## the reaction MoCl5* → MoCl4* + Cl* on Mo(110) precovered with 3.6 CH3 per nm², 1.12 nm² cell
rev-vdW-DF2 results
remark: this method missed its lab check on clean surfaces' barriers; the saddle has no imaginary mode on a rigid slab; the layer rearranges into a higher form than its reference, and a lower one may exist
energy of the activated complex relative to the reactant in the gas phase: -5.95 eV

## one Co adatom on freestanding monolayer h-BN with a ring vacancy of six atoms, adatom binding site, substrate supercell of 66 atoms
r2SCAN+rVV10 results
E_HOMO vs. vacuum level on the side with the atom: -5.09 eV
LUMO energy referenced to vacuum at the atom-bearing face: -3.74 eV

## the gas-phase dissociative electron attachment e⁻ + MoClBr2 → MoBr2⁻ + Cl
r2SCAN-D4//ωB97X-D3(BJ) results
remark: not checked against measurements
0 K thermochemical limit for the reaction: 1.48 eV

## amorphous Al2O3 with 7.2 OH per nm², reaction O-H* + Mo(NtBu)2(NMe2)2 → O-Mo(NtBu)2(NMe2)* + HNMe2 (Mo(NtBu)2(NMe2)2 = bis(tert-butylimido)bis(dimethylamido)molybdenum) at a full inhibitor layer of acetylacetone (enol) (bound by Hacac + OH* → C5H7O2* + H2O; 3.6 per nm²), 1.11 nm² cell
ωB97M-V//r2SCAN+rVV10 results
remark: not checked against measurements; a surface atom is drawn up, over an unknown barrier; one patch of a glass that a learned potential made; the slab has a lower form
energy of the adsorbed products relative to the separated reactants: -0.19 eV
overall reaction energy, separated reactants to separated products: -0.48 eV

## clean monoclinic HfO₂(001) surface, O atom (in ClMoO2; bonded to Mo, and to Hf of the surface) of reacted MoO2Cl2 (split into ClMoO2 (on Hf and O) and Cl (on Hf)), adsorbed at an areal density of 0.95/nm²
PBEsol ΔSCF on r2SCAN+rVV10 geometries results
remark: not checked against measurements; the surface is metastable, as it has a lower form; other products may be lower
ΔBE(O 1s) vs. O bonded to Mo in MoO₂Cl₂(g): -2.07 eV

## InGaZnO4 [P2/m], Ir on Ga's site, with its cations ordered, in its lowest form at each charge
HSE results
remark: not checked against measurements
(+2/+1) CTL above the VBM: 1.34 eV
dε(+2/+1)/dP, referenced to the VBM: -21 meV/GPa
d[EC − ε(+2/+1)]/dP: 44 meV/GPa

## gas-phase reaction B(NEtMe)3 + H2O → B(NEtMe)2(OH) + HNEtMe
r2SCAN-D4//PBE0-D3(BJ) results
remark: not checked against measurements
reaction enthalpy at 298 K: -32.4 kJ mol⁻¹

## gallium zinc oxide (amorphous, 5 Ga per 1 Zn), Ga atom (neighbours O at 1.86, 1.86, 1.88 and 1.89 Å; nearest metal Ga at 2.94 Å; 4.07 Å from the defect) at an O vacancy holding two H (charge +1; as one H on metal and a hydroxyl; the missing O was bonded to 3 Ga; nearest metals Ga at 1.8 Å, Ga at 1.9 Å, Ga at 2.3 Å, Zn at 2.8 Å and Ga at 3.0 Å)
LAK on r2SCAN geometries results
remark: not checked against measurements; a learned potential made the glass; the isotropic part lacks core polarization; this form is never the stable one in HSE06
⁶⁹Ga isotropic hyperfine coupling constant: 35.9 MHz
⁶⁹Ga principal hyperfine coupling (smallest in magnitude): 34.7 MHz
⁶⁹Ga hyperfine principal value (intermediate in magnitude): 34.9 MHz
⁶⁹Ga hyperfine principal value (largest in magnitude): 38.1 MHz